Ag3SnP7 in P21/m by r2SCAN+SOC (remark: The undoped crystal's own electrons and holes change the coefficient by 10 μV/K or more up to 10¹⁸ per cm³ at 600 K and up to 10¹⁹ at 900 K, and the second set's often at heavier doping and lower temperature too. Those values hang on the gap, and on giving electrons and holes the same relaxation time. r2SCAN usually makes a gap too narrow. HSE06 gives these bands a gap of 1.09 eV) → S_undoped(300 K) with DOS scattering -601 μV K⁻¹